Simulation summary

Task: estimate the MACE-MPA-0 (machine-learned potential) result for the (100) surface of PdNiGaAs in Pmn21 (7.0 Å film).
Answer: surface energy σ 1.00 J/m2

Q: What does SevenNet-l3i5 (machine-learned potential) give for neutral interstitial germanium in ordered Ge0.125Si0.875 in P-4m2 ((001) biaxial strain ε = -3%, 32-atom cell, Si-rich limit)?
A: The formation energy is 3.39 eV.

Q: What does GGA-PBE give for a neutral silicon monovacancy (site 2 of 2) in Ge3 Si2 Sn1 in P3m1 (relative to the pure elements, supercell of 24 atoms)?
A: The formation energy is 2.05 eV.

Q: What does r2SCAN+SOC give for a substitutional gallium impurity at the silicon site in ordered CoSi0.25Ge0.75 in R3 (on 1 of 4 sublattice sites) (remark: doubtful: it includes the strain energy of another functional's geometry)?
A: The energy of substitution is 0.40 eV.